Crystal & Space group & System & Theory & Remark & Result \\
\hline
GePbSTe & Cm & - & r2SCAN & - & E$_{form}$ -0.31 eV atom⁻¹ \\
Cd$_{2}$MgS$_{3}$ & I$\bar{4}$m2 & - & PET-OMAD-S (machine-learned potential) & - & elastic stiffness coefficient c$_{44}$ 24.76 GPa; ν (Hill average) 0.368; polycrystalline P-wave velocity 4.504 km s⁻¹; isotropic aggregate V$_{S}$ 2.056 km s⁻¹; Debye temperature from elastic wave velocities 239.3 K \\
HfNi$_{2}$TiW$_{2}$ & Imm2 & - & PET-OMat-S (machine-learned potential) & without LO-TO splitting & highest-frequency Γ mode without LO–TO splitting 296 cm^-1 \\
CdS$_{2}$Zn & P$\bar{4}$m2 & - & LDA & doubtful: it includes the strain energy of another functional's geometry & ZnS–CdS mixing energy (F$\bar{4}$3m endmembers as reference) 16.13 meV/atom \\
Hf$_{2}$N$_{2}$Zr & R$\bar{3}$m & - & PET-MAD-S 1.6 (machine-learned potential) & - & average volume per atom 14.1 Å3/atom \\
SeTeV & P3m1 & - & r²SCAN+rVV10 & - & total magnetic moment per atom 0.43 μ_B/atom \\
SSe$_{3}$Zn$_{4}$ & P$\bar{4}$3m & at 2 GPa & mBJ & - & calculated E$_{g}$^dir 3.060 eV \\
AsAu$_{3}$Se$_{4}$ & P$\bar{4}$3m & on the lattice of Ag3AsSe4 & SCAN+rVV10 & - & D(E) averaged from about 0.2 eV below to about 0.2 eV above E$_{F}$ 0.538 states/eV per atom \\
alpha-Li$_{2}$O & - & +4.5% uniaxial strain along [001] & PBEsol+D3(BJ) & - & elastic strain energy 10.20 meV/atom; tension-positive uniaxial stress 9.172 GPa \\
K$_{2}$Li$_{2}$O$_{4}$Th & C2/m & - & r2SCAN & - & average volume per atom 15.9 Å3/atom \\
GeSi$_{5}$TaTi$_{2}$ & C2 & - & optB88-vdW & - & E$_{form}$ -0.34 eV atom⁻¹ \\
Pd$_{2}$Ti$_{3}$Zr & Amm2 & - & EAM (force field) & - & isotropic aggregate V$_{S}$ 1.968 km s⁻¹; Debye temperature from elastic wave velocities 253.7 K \\
PSi & R$\bar{3}$m & -2% biaxial strain in the (0001) plane & PBEsol on HSE06 bands with spin–orbit coupling & doubtful & direction-averaged hole drift mobility at room temperature 256.8 cm² V⁻¹ s⁻¹; in-plane averaged hole mobility μ$_{h}$ (strained plane, T = 300 K) 75.72 cm² V⁻¹ s⁻¹; hole mobility μ$_{h}$ normal to the plane of strain at room temperature 618.9 cm² V⁻¹ s⁻¹ \\
AgAl$_{4}$Mg & C2/m & +2.4% biaxial strain in the (001) plane & PBEsol & - & D(E) averaged from about 0.2 eV below to about 0.2 eV above E$_{F}$ 0.369 states/eV per atom; elastic strain energy 5.286 meV/atom; average of the two in-plane principal stresses (tension taken as positive) 1.512 GPa \\
ZnPb3STe2Se & Pm, monoclinic & ε_[001] = -1.2%, uniaxial & r2SCAN & - & average volume per atom 31.2 Å3/atom \\
SnTa$_{2}$ & I4/mmm & - & r2SCAN & - & E$_{form}$ -0.03 eV atom⁻¹ \\